Task: estimate the r²SCAN result for Mn solute at the (11-23)[1-100] symmetrical tilt grain boundary in hcp Ru (most stable site, one solute atom per 0.83 nm²).
Answer: nearest Ru neighbour distance from the Mn solute 2.67 Å, Q_Bader(Mn solute) 0.77 e, magnetic moment of the Mn solute (Hirshfeld) 3.68 μB and site volume of the Mn solute from Voronoi tessellation 15.6 Å3